DFT results

[r2SCAN+rVV10] Ba4WN4Cl2 in P21/m: Bader partial charge averaged over Ba sites = 1.47 e, Bader partial charge averaged over W sites = 2.25 e, Bader partial charge averaged over N sites = -1.62 e, Bader partial charge averaged over Cl sites = -0.84 e
[r2SCAN+U] Y2CoAlO6 in P21/c: Bader partial charge averaged over Y sites = 2.24 e, Bader partial charge averaged over Co sites = 1.51 e, Bader partial charge averaged over Al sites = 2.59 e, Bader partial charge averaged over O sites = -1.43 e